DFT results

Y4Te3Se4 [C2/m], p-type transport | r2SCAN + spin-orbit coupling | Seebeck coefficient at 600 K (doping 1e+18 per cm³) 696 μV/K | Seebeck coefficient at 600 K (doping 1e+19 per cm³) 498 μV/K | Seebeck coefficient at 600 K (doping 1e+20 per cm³) 303 μV/K | Seebeck coefficient at 600 K (doping 1e+21 per cm³) 119 μV/K
Ba2BiScO6 [Fm-3m], n-type conduction | HSE06 + spin-orbit coupling | Seebeck coefficient at 600 K (doping 1e+18 per cm³) -618 μV/K | Seebeck coefficient at 600 K (doping 1e+19 per cm³) -421 μV/K | Seebeck coefficient at 600 K (doping 1e+20 per cm³) -229 μV/K | Seebeck coefficient at 600 K (doping 1e+21 per cm³) -78 μV/K
MgAl10O16 [R3m], n-type conduction | HSE06 + spin-orbit coupling | Seebeck coefficient at 600 K (doping 1e+18 per cm³) -465 μV/K | Seebeck coefficient at 600 K (doping 1e+19 per cm³) -270 μV/K | Seebeck coefficient at 600 K (doping 1e+20 per cm³) -104 μV/K
cadmium sulfate (CdSO4) [Cmcm], n-type conduction | HSE06 + spin-orbit coupling | Seebeck coefficient at 600 K (doping 1e+18 per cm³) -479 μV/K | Seebeck coefficient at 600 K (doping 1e+19 per cm³) -284 μV/K | Seebeck coefficient at 600 K (doping 1e+20 per cm³) -113 μV/K
PbO [Pnma], holes | HSE06 + spin-orbit coupling | Seebeck coefficient at 600 K (doping 1e+18 per cm³) 681 μV/K | Seebeck coefficient at 600 K (doping 1e+19 per cm³) 484 μV/K | Seebeck coefficient at 600 K (doping 1e+20 per cm³) 292 μV/K | Seebeck coefficient at 600 K (doping 1e+21 per cm³) 146 μV/K
InSiTe [R-3m], n-type conduction | r2SCAN + spin-orbit coupling (remark: The undoped crystal's own electrons and holes change the coefficient by 10 μV/K or more up to 10¹⁸ per cm³ at 600 K and up to 10¹⁹ at 900 K, and the second set's often at heavier doping and lower temperature too. Those values hang on the gap, and on giving electrons and holes the same relaxation time. r2SCAN usually makes a gap too narrow. HSE06 gives these bands a gap of 0.78 eV) | Seebeck coefficient at 600 K (doping 1e+18 per cm³) -501 μV/K | Seebeck coefficient at 600 K (doping 1e+19 per cm³) -336 μV/K | Seebeck coefficient at 600 K (doping 1e+20 per cm³) -188 μV/K | Seebeck coefficient at 600 K (doping 1e+21 per cm³) -67 μV/K
SbAsS3 [Pnma], p-type transport | r2SCAN + spin-orbit coupling | Seebeck coefficient at 600 K (doping 1e+18 per cm³) 704 μV/K | Seebeck coefficient at 600 K (doping 1e+19 per cm³) 506 μV/K | Seebeck coefficient at 600 K (doping 1e+20 per cm³) 310 μV/K | Seebeck coefficient at 600 K (doping 1e+21 per cm³) 127 μV/K
BaLaAuTe3 [Cmcm], n-type conduction | r2SCAN + spin-orbit coupling (remark: The undoped crystal's own electrons and holes change the coefficient by 10 μV/K or more up to 10¹⁸ per cm³ at 900 K, and the second set's often at heavier doping and lower temperature too. Those values hang on the gap, and on giving electrons and holes the same relaxation time. r2SCAN usually makes a gap too narrow. HSE06 gives these bands a gap of 1.17 eV) | Seebeck coefficient at 600 K (doping 1e+18 per cm³) -584 μV/K | Seebeck coefficient at 600 K (doping 1e+19 per cm³) -387 μV/K | Seebeck coefficient at 600 K (doping 1e+20 per cm³) -197 μV/K | Seebeck coefficient at 600 K (doping 1e+21 per cm³) -54 μV/K
Y3Si6N11 [P4bm], p-type transport | r2SCAN + spin-orbit coupling | Seebeck coefficient at 600 K (doping 1e+18 per cm³) 660 μV/K | Seebeck coefficient at 600 K (doping 1e+19 per cm³) 462 μV/K | Seebeck coefficient at 600 K (doping 1e+20 per cm³) 266 μV/K | Seebeck coefficient at 600 K (doping 1e+21 per cm³) 86 μV/K
Ag2SiSe3 [Cc], electrons | HSE06 + spin-orbit coupling | Seebeck coefficient at 600 K (doping 1e+18 per cm³) -389 μV/K | Seebeck coefficient at 600 K (doping 1e+19 per cm³) -200 μV/K | Seebeck coefficient at 600 K (doping 1e+20 per cm³) -65 μV/K
KAu(SO4)2 [C2/c], n-type conduction | HSE06 + spin-orbit coupling (remark: The electrons are so heavy that they may hop rather than move in bands, which the calculation assumes) | Seebeck coefficient at 600 K (doping 1e+18 per cm³) -786 μV/K | Seebeck coefficient at 600 K (doping 1e+19 per cm³) -587 μV/K | Seebeck coefficient at 600 K (doping 1e+20 per cm³) -388 μV/K | Seebeck coefficient at 600 K (doping 1e+21 per cm³) -185 μV/K
bismuth oxyselenide (Bi2O2Se) [C2/c], n-type conduction | r2SCAN + spin-orbit coupling (remark: The undoped crystal's own electrons and holes change the coefficient by 10 μV/K or more up to 10¹⁸ per cm³ at 900 K, and the second set's often at heavier doping and lower temperature too. Those values hang on the gap, and on giving electrons and holes the same relaxation time. r2SCAN usually makes a gap too narrow. HSE06 gives these bands a gap of 1.41 eV) | Seebeck coefficient at 600 K (doping 1e+18 per cm³) -529 μV/K | Seebeck coefficient at 600 K (doping 1e+19 per cm³) -333 μV/K | Seebeck coefficient at 600 K (doping 1e+20 per cm³) -153 μV/K | Seebeck coefficient at 600 K (doping 1e+21 per cm³) -46 μV/K
AgAsSe2 [R-3m], electrons | HSE06 + spin-orbit coupling | Seebeck coefficient at 600 K (doping 1e+18 per cm³) -159 μV/K | Seebeck coefficient at 600 K (doping 1e+19 per cm³) -345 μV/K | Seebeck coefficient at 600 K (doping 1e+20 per cm³) -199 μV/K | Seebeck coefficient at 600 K (doping 1e+21 per cm³) -75 μV/K
stibioclaudetite (SbAsO3) [P21/c], p-type transport | HSE06 + spin-orbit coupling | Seebeck coefficient at 600 K (doping 1e+18 per cm³) 777 μV/K | Seebeck coefficient at 600 K (doping 1e+19 per cm³) 579 μV/K | Seebeck coefficient at 600 K (doping 1e+20 per cm³) 380 μV/K | Seebeck coefficient at 600 K (doping 1e+21 per cm³) 183 μV/K
cubic perovskite RbHgF3, n-type conduction | HSE06 + spin-orbit coupling | Seebeck coefficient at 600 K (doping 1e+18 per cm³) -458 μV/K | Seebeck coefficient at 600 K (doping 1e+19 per cm³) -264 μV/K | Seebeck coefficient at 600 K (doping 1e+20 per cm³) -99 μV/K
Bi2SnSe4 [R-3m], holes | HSE06 + spin-orbit coupling | Seebeck coefficient at 600 K (doping 1e+18 per cm³) 57 μV/K | Seebeck coefficient at 600 K (doping 1e+19 per cm³) 341 μV/K | Seebeck coefficient at 600 K (doping 1e+20 per cm³) 290 μV/K | Seebeck coefficient at 600 K (doping 1e+21 per cm³) 124 μV/K
gallium tantalate (GaTaO4) [C2/m], n-type conduction | HSE06 + spin-orbit coupling | Seebeck coefficient at 600 K (doping 1e+18 per cm³) -668 μV/K | Seebeck coefficient at 600 K (doping 1e+19 per cm³) -470 μV/K | Seebeck coefficient at 600 K (doping 1e+20 per cm³) -275 μV/K | Seebeck coefficient at 600 K (doping 1e+21 per cm³) -107 μV/K
Tb2SnS5 [Pbam], p-type transport | r2SCAN + spin-orbit coupling (remark: The undoped crystal's own electrons and holes change the coefficient by 10 μV/K or more up to 10¹⁹ per cm³ at 600 K and up to 10²⁰ at 900 K, and the second set's often at heavier doping and lower temperature too. Those values, of which some even have their sign reversed, hang on the gap, and on giving electrons and holes the same relaxation time. r2SCAN usually makes a gap too narrow. In the DFT code and without spin-orbit coupling, HSE06 gives these bands a gap of 0.93 eV) | Seebeck coefficient at 600 K (doping 1e+18 per cm³) -14 μV/K | Seebeck coefficient at 600 K (doping 1e+19 per cm³) 448 μV/K | Seebeck coefficient at 600 K (doping 1e+20 per cm³) 280 μV/K | Seebeck coefficient at 600 K (doping 1e+21 per cm³) 119 μV/K
cadmium pyrovanadate (Cd2V2O7) [C2/m], n-type conduction | r2SCAN + spin-orbit coupling | Seebeck coefficient at 600 K (doping 1e+18 per cm³) -732 μV/K | Seebeck coefficient at 600 K (doping 1e+19 per cm³) -534 μV/K | Seebeck coefficient at 600 K (doping 1e+20 per cm³) -338 μV/K | Seebeck coefficient at 600 K (doping 1e+21 per cm³) -159 μV/K
PtAsP [P213], holes | HSE06 + spin-orbit coupling | Seebeck coefficient at 600 K (doping 1e+18 per cm³) 607 μV/K | Seebeck coefficient at 600 K (doping 1e+19 per cm³) 410 μV/K | Seebeck coefficient at 600 K (doping 1e+20 per cm³) 224 μV/K | Seebeck coefficient at 600 K (doping 1e+21 per cm³) 78 μV/K
cobalt diphosphide (CoP2) [P21/c], n-type conduction | r2SCAN + spin-orbit coupling (remark: The undoped crystal's own electrons and holes change the coefficient by 10 μV/K or more up to 10¹⁹ per cm³ at 600 K and up to 10²⁰ at 900 K, and the second set's often at heavier doping and lower temperature too. Those values, of which some even have their sign reversed, hang on the gap, and on giving electrons and holes the same relaxation time. r2SCAN usually makes a gap too narrow. HSE06 gives these bands a gap of 0.77 eV) | Seebeck coefficient at 600 K (doping 1e+18 per cm³) -149 μV/K | Seebeck coefficient at 600 K (doping 1e+19 per cm³) -553 μV/K | Seebeck coefficient at 600 K (doping 1e+20 per cm³) -386 μV/K | Seebeck coefficient at 600 K (doping 1e+21 per cm³) -188 μV/K
SrPtGe3 [I4mm], p-type transport | r2SCAN + spin-orbit coupling (remark: The undoped crystal's own electrons and holes change the coefficient by 10 μV/K or more up to 10²¹ per cm³ at 300 K, up to 10²¹ at 600 K and up to 10²¹ at 900 K, and the second set's often at heavier doping and lower temperature too. Those values, of which some even have their sign reversed, hang on the overlap, and on giving electrons and holes the same relaxation time. HSE06 gives these bands no gap) | Seebeck coefficient at 600 K (doping 1e+18 per cm³) -7 μV/K | Seebeck coefficient at 600 K (doping 1e+19 per cm³) -7 μV/K | Seebeck coefficient at 600 K (doping 1e+20 per cm³) -7 μV/K | Seebeck coefficient at 600 K (doping 1e+21 per cm³) -6 μV/K
lithium hexafluorozirconate (Li2ZrF6) [P-31m], p-type transport | HSE06 + spin-orbit coupling (remark: The holes are so heavy that they may hop rather than move in bands, which the calculation assumes) | Seebeck coefficient at 600 K (doping 1e+18 per cm³) 951 μV/K | Seebeck coefficient at 600 K (doping 1e+19 per cm³) 753 μV/K | Seebeck coefficient at 600 K (doping 1e+20 per cm³) 554 μV/K | Seebeck coefficient at 600 K (doping 1e+21 per cm³) 357 μV/K
KNaMoO2F4 [P4/nmm], holes | HSE06 + spin-orbit coupling (remark: The holes are so heavy that they may hop rather than move in bands, which the calculation assumes) | Seebeck coefficient at 600 K (doping 1e+18 per cm³) 821 μV/K | Seebeck coefficient at 600 K (doping 1e+19 per cm³) 622 μV/K | Seebeck coefficient at 600 K (doping 1e+20 per cm³) 424 μV/K | Seebeck coefficient at 600 K (doping 1e+21 per cm³) 225 μV/K
Ca6Si2O [Fm-3m], electrons | r2SCAN + spin-orbit coupling (remark: The undoped crystal's own electrons and holes change the coefficient by 10 μV/K or more up to 10¹⁸ per cm³ at 600 K and up to 10¹⁹ at 900 K, and the second set's often at heavier doping and lower temperature too. Those values hang on the gap, and on giving electrons and holes the same relaxation time. r2SCAN usually makes a gap too narrow. HSE06 gives these bands a gap of 0.73 eV) | Seebeck coefficient at 600 K (doping 1e+18 per cm³) -328 μV/K | Seebeck coefficient at 600 K (doping 1e+19 per cm³) -262 μV/K | Seebeck coefficient at 600 K (doping 1e+20 per cm³) -109 μV/K | Seebeck coefficient at 600 K (doping 1e+21 per cm³) -54 μV/K
Cu2HgGeTe2S2 [Fmm2], p-type transport | r2SCAN + spin-orbit coupling (remark: The undoped crystal's own electrons and holes change the coefficient by 10 μV/K or more up to 10²⁰ per cm³ at 300 K, up to 10²⁰ at 600 K and up to 10²¹ at 900 K, and the second set's often at heavier doping and lower temperature too. Those values, of which some even have their sign reversed, hang on the overlap, and on giving electrons and holes the same relaxation time. r2SCAN can close a real gap. HSE06 gives these bands a gap of 0.40 eV) | Seebeck coefficient at 600 K (doping 1e+18 per cm³) -19 μV/K | Seebeck coefficient at 600 K (doping 1e+19 per cm³) -3 μV/K | Seebeck coefficient at 600 K (doping 1e+20 per cm³) 120 μV/K | Seebeck coefficient at 600 K (doping 1e+21 per cm³) 122 μV/K
Hf2Pt2AlSb [I-42d], n-type conduction | HSE06 + spin-orbit coupling | Seebeck coefficient at 600 K (doping 1e+18 per cm³) -627 μV/K | Seebeck coefficient at 600 K (doping 1e+19 per cm³) -430 μV/K | Seebeck coefficient at 600 K (doping 1e+20 per cm³) -247 μV/K | Seebeck coefficient at 600 K (doping 1e+21 per cm³) -96 μV/K
hexagonal La2O3 [P-3m1], electrons | r2SCAN + spin-orbit coupling | Seebeck coefficient at 600 K (doping 1e+18 per cm³) -769 μV/K | Seebeck coefficient at 600 K (doping 1e+19 per cm³) -570 μV/K | Seebeck coefficient at 600 K (doping 1e+20 per cm³) -374 μV/K | Seebeck coefficient at 600 K (doping 1e+21 per cm³) -185 μV/K
terbium oxysulfide (Tb2O2S) [P-3m1], n-type conduction | HSE06 | Seebeck coefficient at 600 K (doping 1e+18 per cm³) -586 μV/K | Seebeck coefficient at 600 K (doping 1e+19 per cm³) -389 μV/K | Seebeck coefficient at 600 K (doping 1e+20 per cm³) -202 μV/K | Seebeck coefficient at 600 K (doping 1e+21 per cm³) -76 μV/K
HgCdTe2 [I-42d], holes | r2SCAN + spin-orbit coupling (remark: The undoped crystal's own electrons and holes change the coefficient by 10 μV/K or more up to 10¹⁸ per cm³ at 300 K, up to 10¹⁹ at 600 K and up to 10¹⁹ at 900 K, and the second set's often at heavier doping and lower temperature too. Those values, of which some even have their sign reversed, hang on the gap, and on giving electrons and holes the same relaxation time. r2SCAN usually makes a gap too narrow. HSE06 gives these bands a gap of 0.48 eV) | Seebeck coefficient at 600 K (doping 1e+18 per cm³) -61 μV/K | Seebeck coefficient at 600 K (doping 1e+19 per cm³) 257 μV/K | Seebeck coefficient at 600 K (doping 1e+20 per cm³) 164 μV/K | Seebeck coefficient at 600 K (doping 1e+21 per cm³) 58 μV/K
CaLaGaO4 [Pnma], n-type conduction | r2SCAN + spin-orbit coupling | Seebeck coefficient at 600 K (doping 1e+18 per cm³) -491 μV/K | Seebeck coefficient at 600 K (doping 1e+19 per cm³) -296 μV/K | Seebeck coefficient at 600 K (doping 1e+20 per cm³) -124 μV/K
Zn3Al2SeS5 [R3], p-type transport | r2SCAN + spin-orbit coupling | Seebeck coefficient at 600 K (doping 1e+18 per cm³) 685 μV/K | Seebeck coefficient at 600 K (doping 1e+19 per cm³) 486 μV/K | Seebeck coefficient at 600 K (doping 1e+20 per cm³) 290 μV/K | Seebeck coefficient at 600 K (doping 1e+21 per cm³) 106 μV/K